Calculated properties

Task: estimate the DFT (r2SCAN) result for neutral chromium on the tin site in CrSnO4 (space group I-4m2, #119) (cell size N_atoms = 30).
Answer: D(E) averaged from about 0.4 eV below to about 0.4 eV above EF 0.209 states/eV per atom, spin polarisation in the vicinity of the Fermi level 100 %, net spin magnetisation per cell 12 μB and maximum spin magnetic moment on a single atom 1.993 μB

Task: estimate the DFT (PBEsol) result for a neutral platinum-site vacancy in WPt12 (space group Im-3, #204) (cell size N_atoms = 26).
Answer: D(E) averaged from about 0.4 eV below to about 0.4 eV above EF 1.066 states/eV per atom